First-principles data

Task: estimate the optB88-vdW//rev-vdW-DF2 result for the reaction Ni(iPr-dad)2(g) + 2 SiH2I2(g) → NiSi2(s) + 2 CH3C(CH2)NH2(g) + 2 CH2CNH(g) + 3 C2H4(g) + 4 HI(g) (iPr-dad: 1,4-diisopropyl-1,4-diazabutadiene) (remark: this method missed its lab check, putting depositions too far uphill).
Answer: electronic energy change of the reaction, ΔE 8.05 eV, reaction free energy at 200 °C with each gas at 1 bar 1.06 eV, reaction free energy at 300 °C with each gas at 1 bar -0.25 eV and reaction free energy at 400 °C with each gas at 1 bar -1.54 eV

Task: estimate the TASK on r2SCAN geometries result for β-Ga2O3 (C2/m) with Sb on 2.5% of the Ga sites (9.5×10²⁰ cm⁻³) (periodic array of neutral dopants, site beside 6 O, at the undoped r2SCAN lattice, site symmetry m, no spin-orbit coupling) (remark: not checked against measurements).
Answer: conduction electron group velocity as a fraction of the undoped band's at the filling level for one electron per dopant atom, corrected for folding by the dopant superlattice 0.94, conduction-band unfolding weight at the nominal Fermi energy for one electron per impurity 87 %, contribution of antimony orbitals to the conduction band at the hypothetical Fermi surface for one electron per dopant 2.2 % and site-projected conduction-band weight (replaced atom, before doping, at the level reached with one electron per dopant) 1.3 %

Q: What does harmonic transition-state theory on r2SCAN+rVV10//rev-vdW-DF2 give for CH3CH2CH3(ads) → CH3CH2CH2(ads) + H(ads) on CoAl(110) with mixed Al/Co termination (remark: the same calculation in rev-vdW-DF2 missed its lab check on barriers; the slab's lower magnetic state isn't used)?
A: The log10(k1/s⁻¹), forward step, T = 200 °C is 7.1, the log10(k1/s⁻¹), forward step, T = 300 °C is 7.9, the log10(k1/s⁻¹), forward step, T = 400 °C is 8.5, the 300 °C reverse rate constant per site at unit coverages, log10(k/s⁻¹) is 4.0 and the log10 of the reactive sticking coefficient at 300 °C is -3.8.

Task: estimate the r2SCAN-D4//ωB97X-D3(BJ) result for gas-phase negative ion formation via e⁻ + TiCl3(OSiH3) → TiCl2(OSiH3) + Cl⁻ (remark: not checked against measurements).
Answer: thermodynamic threshold energy at 0 K 0.70 eV

Task: estimate the RPBE//rev-vdW-DF2 result for the reaction NH3* → NH2* + H* on Mo(110) precovered with 7.1 F per nm² (1.12 nm² cell) (remark: not checked against measurements).
Answer: reaction energy relative to isolated adsorbed species, without coadsorbate interactions -0.14 eV

Q: What does ωB97M-V//PBE0-D3(BJ) give for the gas-phase reaction MoCl5 + NH3 → MoCl4(NH2) + HCl (remark: not checked against measurements)?
A: The ΔrH(298 K) is -22.2 kJ/mol, the ΔrG (298 K, 1 bar) is -21 kJ/mol, the ΔrG (500 K, 1 bar) is -21 kJ/mol and the ΔrG (700 K, 1 bar) is -22 kJ/mol.

Task: estimate the r2SCAN+rVV10 result for an unsupported 5-cation-layer (111) slab cleaved from ferroelectric o-HfO2 (Pca21) (polar c axis, 1 O adsorbed as peroxide per 45 Å² cell on each surface) (remark: not checked against measurements).
Answer: mean metal–ligand bond distance ⟨d⟩ in metal layer 1 numbered from the positive polar face 2.137 angstrom, mean metal–ligand bond distance ⟨d⟩ in metal layer 2 numbered from the positive polar face 2.121 angstrom, mean metal–ligand bond distance ⟨d⟩ in metal layer 3 numbered from the positive polar face 2.122 angstrom, mean metal–ligand bond distance ⟨d⟩ in metal layer 4 numbered from the positive polar face 2.120 angstrom and mean metal–ligand bond distance ⟨d⟩ in metal layer 5 numbered from the positive polar face 2.123 angstrom

Q: What does r2SCAN+rVV10//rev-vdW-DF2 give for the reaction SiH4* → SiH3* + H* on Si-terminated ZrSi2(021) (axes c < a < b) (remark: the same calculation in rev-vdW-DF2 missed its lab check; DFT didn't follow the whole path)?
A: The transition-state energy relative to the adsorbed reactant is 0.19 eV and the transition-state energy relative to the gas-phase reactant is -0.16 eV.